Within r²SCAN, an O vacancy (charge +1) in a-InGaZnO4 (remark: not checked against measurements; a learned potential made the glass; such forms are almost never the stable ones; most sites may ionize in a larger cell; some sites ionize in HSE06) is found to have an rms width of the whole ESR spectrum from In, Ga and H hyperfine splittings (mean of 53 sites) of 182.2 mT, a narrowest overall EPR linewidth (standard deviation) from In, Ga and H hyperfine interactions across 53 sites of 8.9 mT, a greatest overall electron spin resonance rms line width due to In, Ga and H hyperfine structure among 53 sites of 476.4 mT and a spread in overall ESR rms width from combined In, Ga and H hfs (1σ over 53 sites) of 138.3 mT.